{"compound": "aqueous [Sr(C4H5O6)(H2O)7]⁺", "system": "dodecahedral, singlet, ligand bound by 1 carboxyl O, protonated at alcohol O ×2 and carboxyl O; ligand, in any protonation state: L-tartrate", "method": "B3LYP-D4/C-PCM with no outer waters", "distance from the Sr center to the coordinated carboxyl oxygen [angstrom]": 2.563, "shortest Sr–Ow bond distance [angstrom]": 2.607, "longest Sr–water bond distance [angstrom]": 2.673}